Calculated properties

[HSE06] Sn on Si's site near the interface of SiO2 on Si0.75Ge0.25(001) strained to Si, d = 1.1 Å from interface 1 into a-SiO2, local coordination 4 × O (remark: one site in one model; this method missed its lab check): a_iso (119Sn, atom with the most spin, q = -1) = -15699.7 MHz